Calculated properties

compound & symmetry & case & method & result & measured \\
\hline
In4GaSb5(11-20) surface & R3m & thickness t = 9.3 Å & DFT (r2SCAN) & ionization energy 4.80 eV & - \\
Lu2TaNbO8 & P2 & - & DFT (r2SCAN) & theoretical band gap 4.00 eV & - \\
zinc-blende aluminium antimonide(110) surface & - & thickness t = 6.5 Å & LAK & theoretical band gap 0.63 eV & bulk AlSb (sphalerite, F-43m): band gap = 1.6 eV (298 K) \\
2H-carborundum & P63mc & neutral vacant C site, 48-atom supercell, Si-rich conditions & SevenNet-l3i5 (machine-learned potential) & formation energy 2.33 eV & - \\